DFT results

Compound; Space group; System; Functional; Remark; Result
rhombohedral LaAlO3; R-3c; interstitial Zn, in the growth that favours it most, with chemical potentials relative to the elements of 0 eV for Zn; r2SCAN with HSE06 band edges; "a lower state may be missing; not checked against measurements"; "defect formation energy ΔHD,q (q = +2, EF = EV) 0.30 eV; defect formation energy ΔHD,q (q = +1, EF = EV) 4.60 eV; defect formation energy ΔHD,q (q = 0, EF = EV) 9.38 eV; defect formation energy ΔHD,q (q = -1, EF = EV) 14.34 eV; ΔHf (EF = E_VBM + Eg/2) 5.62 eV"
CuAu-ordered Ga0.5Al0.5As; -; Pd_i center, chemically ordered alloy, growth conditions giving the lowest formation energy, Δμ(Pd) = -0.75 eV with respect to elemental Pd; r2SCAN with HSE06 band edges; "a lower state may be missing; not checked against measurements"; "defect formation energy ΔHD,q (q = +1, EF = EV) 1.68 eV; defect formation energy ΔHD,q (q = 0, EF = EV) 1.84 eV; ΔHf (EF = E_VBM + Eg/2) 1.84 eV"
Si2CN4; Aea2; Pt on C's site, with the pure elements as reservoirs; HSE06 hybrid DFT; "a hybrid suits this metal reservoir poorly; not checked against measurements"; "defect formation energy ΔHD,q (q = -3, EF = EV) 16.61 eV; defect formation energy ΔHD,q (q = -4, EF = EV) 22.02 eV"
c-boron nitride; -; vanadium dopant on a B site, best-case growth conditions for incorporation, μ_V = -0.96 eV and μ_B = -0.88 eV with the elemental standard states as zero; r2SCAN with HSE06 band edges; "not converged with the cell's size; not checked against measurements"; "defect formation energy ΔHD,q (q = +2, EF = EV) 2.81 eV; defect formation energy ΔHD,q (q = +1, EF = EV) 3.59 eV; defect formation energy ΔHD,q (q = 0, EF = EV) 5.84 eV; defect formation energy ΔHD,q (q = -1, EF = EV) 11.45 eV; defect formation energy ΔHD,q (q = -2, EF = EV) 18.18 eV; ΔHf (EF = E_VBM + Eg/2) 5.84 eV"
ordered In0.25Al0.75P; P-43m, #215; Fe_Al center, alloy with ordered site occupancies, growth conditions best suited to forming the defect, μ_Fe − μ_Fe(elemental) = -0.14 eV, μ_Al − μ_Al(elemental) = -0.74 eV; r2SCAN with HSE06 band edges; "not converged with the cell's size; not checked against measurements"; defect formation energy ΔHD,q (q = +1, EF = EV) 1.40 eV
rhombohedral bismuth telluride; R-3m, #166; Mo_Bi center, best-case growth conditions for incorporation, μ_Mo = -0.2 eV and μ_Bi = -0.14 eV with the elemental standard states as zero; r2SCAN+rVV10 with HSE06 band edges; "the defect may not keep this charge in a larger cell; not checked against measurements"; defect formation energy ΔHD,q (q = +1, EF = EV) 1.16 eV
rhombohedral yttrium oxyfluoride; -; vanadium dopant on an Y site, best-case growth conditions for incorporation, μ_V = -0.57 eV and μ_Y = -3.81 eV with the elemental standard states as zero; r2SCAN with HSE06 band edges; not checked against measurements; "defect formation energy ΔHD,q (q = +2, EF = EV) -4.39 eV; defect formation energy ΔHD,q (q = +1, EF = EV) -1.92 eV; defect formation energy ΔHD,q (q = 0, EF = EV) 1.26 eV; defect formation energy ΔHD,q (q = -1, EF = EV) 6.12 eV; defect formation energy ΔHD,q (q = -2, EF = EV) 12.12 eV; defect formation energy ΔHD,q (q = -3, EF = EV) 18.44 eV"
zircon-type ZrSiO4; -; Zn_i center, dopant-favourable growth limit, μ_Zn − μ_Zn(elemental) = 0 eV; r2SCAN with HSE06 band edges; "a lower state may be missing; not checked against measurements"; "defect formation energy ΔHD,q (q = +2, EF = EV) -4.19 eV; defect formation energy ΔHD,q (q = +1, EF = EV) 0.91 eV; defect formation energy ΔHD,q (q = 0, EF = EV) 6.03 eV; ΔHf (EF = E_VBM + Eg/2) 2.26 eV"
zinc-blende ZnS; F-43m; Rh on Zn's site, in the growth that favours it most, with chemical potentials relative to the elements of -0.25 eV for Rh and -1.07 eV for Zn; r2SCAN with HSE06 band edges; "the defect may not keep this charge in a larger cell; an unsure finite-size correction; not checked against measurements"; defect formation energy ΔHD,q (q = +3, EF = EV) 1.15 eV
Ge4SeS3; P-1; interstitial Al, an ordered alloy, in the growth that favours it most, with chemical potentials relative to the elements of -2.25 eV for Al; r2SCAN+rVV10 with HSE06 band edges; "a lower state may be missing; not checked against measurements"; "defect formation energy ΔHD,q (q = +3, EF = EV) 1.12 eV; defect formation energy ΔHD,q (q = +2, EF = EV) 1.53 eV; defect formation energy ΔHD,q (q = +1, EF = EV) 2.01 eV; ΔHf (EF = E_VBM + Eg/2) 2.82 eV"
2H-molybdenum ditelluride; -; Mg_Mo center, best-case growth conditions for incorporation, μ_Mg = -1.96 eV and μ_Mo = -0.73 eV with the elemental standard states as zero; r2SCAN+rVV10 with HSE06 band edges; not checked against measurements; "defect formation energy ΔHD,q (q = +1, EF = EV) 3.13 eV; defect formation energy ΔHD,q (q = 0, EF = EV) 3.24 eV; defect formation energy ΔHD,q (q = -1, EF = EV) 3.61 eV; defect formation energy ΔHD,q (q = -2, EF = EV) 4.46 eV; defect formation energy ΔHD,q (q = -3, EF = EV) 5.66 eV; defect formation energy ΔHD,q (q = -4, EF = EV) 7.15 eV"
A-type lanthana; -; Fe_La center, best-case growth conditions for incorporation, μ_Fe = -3.12 eV and μ_La = -7.53 eV with the elemental standard states as zero; r2SCAN with HSE06 band edges; not checked against measurements; "defect formation energy ΔHD,q (q = +3, EF = EV) -1.57 eV; defect formation energy ΔHD,q (q = +2, EF = EV) -0.70 eV; defect formation energy ΔHD,q (q = +1, EF = EV) 0.28 eV; defect formation energy ΔHD,q (q = 0, EF = EV) 1.26 eV; defect formation energy ΔHD,q (q = -1, EF = EV) 4.59 eV; defect formation energy ΔHD,q (q = -2, EF = EV) 8.82 eV"
luzonite Ga3AlAs4; P-43m; Be on Al's site, an ordered alloy, in the growth that favours it most, with chemical potentials relative to the elements of -0.1 eV for Be and -0.94 eV for Al; r2SCAN with HSE06 band edges + a hydrogenic model with r2SCAN's band mass; not checked against measurements; defect formation energy ΔHD,q (q = 0, EF = EV) 0.58 eV
ordered PbZr0.5Ti0.5O3; R3m, #160; Ni_Zr center, best-case growth conditions for incorporation, μ_Ni = -1.31 eV and μ_Zr = -9.04 eV with the elemental standard states as zero; r2SCAN with HSE06 band edges; "not converged with the cell's size; not checked against measurements"; "defect formation energy ΔHD,q (q = +4, EF = EV) -0.12 eV; defect formation energy ΔHD,q (q = -3, EF = EV) 6.65 eV"
ordered Hf0.5Zr0.5O2; P21, #4; Rh_Zr center, ordered structure, atoms exchanged with the bulk elements; HSE06 hybrid DFT; "an unsure finite-size correction; a hybrid suits this metal reservoir poorly; not checked against measurements"; defect formation energy ΔHD,q (q = -5, EF = EV) 29.24 eV
rhombohedral bismuth(III) selenide; R-3m, #166; Zr_Bi center, best-case growth conditions for incorporation, μ_Zr = -3.26 eV and μ_Bi = 0 eV with the elemental standard states as zero; r2SCAN+rVV10 with HSE06 band edges; not checked against measurements; "defect formation energy ΔHD,q (q = +1, EF = EV) -0.34 eV; ΔHf (EF = E_VBM + Eg/2) 0.07 eV"